First-principles data

| compound | symmetry | system | theory | surface energy [J/m2] |
|---|---|---|---|---|
| ordered Mg$_{0.75}$Zn$_{0.25}$O | No. 221 | (310) surface | r2SCAN | 1.48 |
| ThSi2 | P6/mmm | (20-21) surface | r2SCAN | 1.03 |
| cobalt chromate (CoCrO$_4$) | No. 63 | (112) surface | r2SCAN | 0.48 |
| GdBi$_3$Fe$_4$O$_{12}$ | No. 6 | (021) surface | r2SCAN+U | 1.00 |